First-principles data

Compound & Case & Method & Remark & ε(+1/0) − E_VBM, Si₀.₂₅Ge₀.₇₅ [eV] & ε(-1/-2) − E_VBM, Si₀.₂₅Ge₀.₇₅ [eV] \\
\hline
a Ge vacancy near the interface of SiO2 on relaxed Si0.25Ge0.75(001) & 9.0 Å into the Si0.25Ge0.75 from interface 2, at a site bonded to 3 Ge + 1 Si & HISS & one site in one model; a nearby site is lower; a lower state of another sort isn't counted; not converged with the cell's size; the same calculation in HSE06 missed its lab check & 0.08 & 0.73 \\